| Crystal | Space group | Case | Theory | Result |
|---|---|---|---|---|
| AuRbC$_2$ | P4/mmm, no. 123 | uniaxial strain ε = -1.5% along [001] | vdW-DF-cx | energy relative to the unstrained cell 7.575 meV/atom; uniaxial stress, positive in tension -6.384 GPa |
| hexagonal MoTe$_2$ | - | uniaxial strain ε = +0.5% along [11-20] | r2SCAN+rVV10 | energy relative to the unstrained cell 0.207 meV/atom; uniaxial stress, positive in tension 0.579 GPa |
| ZnWN2 | P63/mmc | -2.25% biaxial strain in the (10-10) plane, other dimensions held | GGA-PBEsol | energy relative to the unstrained cell 24.24 meV/atom; mean in-plane stress, positive in tension -17.20 GPa |
| Pd3AgCu2 | P-3m1 | +2.4% shear strain between [11-20] and [0001] | EAM (force field) | energy relative to the unstrained cell 0.910 meV/atom; shear stress 0.848 GPa |
| Bi$_3$AgS$_6$ | P-1, no. 2 | uniaxial strain ε = +0.8% along [010] | PET-OMat-S (machine-learned potential) | energy relative to the unstrained cell 0.282 meV/atom; uniaxial stress, positive in tension 0.465 GPa |
| ScGaAlN3 | P3m1 | +1% uniaxial strain along [1-100], other dimensions held | GGA-PBEsol | energy relative to the unstrained cell 1.304 meV/atom; uniaxial stress, positive in tension 4.561 GPa |
| Sr2HfO4 | Pbam | +3% biaxial strain in the (001) plane | GGA-PBEsol | energy relative to the unstrained cell 19.09 meV/atom; mean in-plane stress, positive in tension 6.673 GPa |
| CdAs$_2$ | I4$_1$22, no. 98 | (001) in-plane biaxial strain of -3% | LDA | energy relative to the unstrained cell 8.814 meV/atom; mean in-plane stress, positive in tension -1.928 GPa |
| zinc-blende CdTe | F-43m | +2% biaxial strain in the (110) plane, other dimensions held | bond-order (force field) | energy relative to the unstrained cell 7.027 meV/atom; mean in-plane stress, positive in tension 1.588 GPa |
| CaPdF6 | Fm-3m | +1% biaxial strain in the (111) plane | r²SCAN | energy relative to the unstrained cell 0.460 meV/atom; mean in-plane stress, positive in tension 0.416 GPa |
| BeZnSe$_2$ | I-42d, no. 122 | [110], [001] shear strain component = +1.5% | GGA-PBEsol | energy relative to the unstrained cell 0.697 meV/atom; shear stress 0.768 GPa |
| AlAs | - | +1% biaxial strain parallel to (111), zero out-of-plane strain | GFN1-xTB (tight binding) | energy relative to the unstrained cell 2.051 meV/atom; mean in-plane stress, positive in tension 1.488 GPa |